First-principles data

Q: What does HSE give for Sr2AuGa (space group Amm2)?
A: The bulk modulus B is 31 GPa.

Task: estimate the GGA-PBEsol result for GePbPt10 (space group Pmmm).
Answer: bulk modulus B 237 GPa

Task: estimate the rev-vdW-DF2 result for Ga2GeO6Zn (space group P-3m1).
Answer: bulk modulus B 82 GPa

Task: estimate the DFT-LDA result for In2WO6 (space group I-42m).
Answer: bulk modulus B 161 GPa

Q: What does MACE-MPA-0 (machine-learned potential) give for GaMnSi (space group Pnma)?
A: The bulk modulus B is 128 GPa.

Q: What does GGA-PBEsol give for Cr5Fe3 (space group Cmmm)?
A: The bulk modulus B is 254 GPa.

Q: What does PET-OMat-S (machine-learned potential) give for Hf2Co6C (space group Fm-3m)?
A: The bulk modulus B is 207 GPa.

Task: estimate the PET-OMat-S (machine-learned potential) result for CaCu2SSe3Si (space group Cm).
Answer: bulk modulus B 52 GPa

Task: estimate the GAM result for Ag2CuFrS2 (space group C2/m).
Answer: bulk modulus B 11 GPa

Q: What does GGA-PBEsol give for ScAsO4 (space group P21/c)?
A: The bulk modulus B is 197 GPa.

Task: estimate the GGA-PBEsol result for ordered AgBa0.5Sr0.25Ca0.25Bi (space group C2/m).
Answer: bulk modulus B 41 GPa

Q: What does MACE-MPA-0 (machine-learned potential) give for FeMn2Pd6 (space group Fmmm) (remark: not the ground state)?
A: The bulk modulus B is 152 GPa.